| Formula | Case | Functional | Remark | log10(rate on TiN(100) / rate on Si3N4) at 150 °C | log10(rate on TiN(100) / rate on Si3N4) at 250 °C | log10(rate on TiN(100) / rate on Si3N4) at 350 °C |
|---|---|---|---|---|---|---|
| adsorbate-free TiN(100) versus a-Si3N4 with coverages of 4.3 NH2 nm⁻² and 4.3 NH nm⁻² | initial uptake of bis(ethylcyclopentadienyl)ruthenium after the inhibitor acetylacetone (enol) (100 Pa; a layer with a one-molecule gap in each cell wherever it stays), gas-phase precursor at a pressure of 10 Pa | transition-state theory on optB88-vdW//r²SCAN+rVV10 (no better than guessing on published processes) | r2SCAN+rVV10 missed its lab check on sticking probabilities; first steps on ideal surfaces, not a film's selectivity; one patch of a glass that a learned potential made; the slab has a lower form; this approach missed its lab check on selectivity; uptake on Si3N4 is rough; uptake on TiN(100) is rough | 12.7 | 10.4 | 8.8 |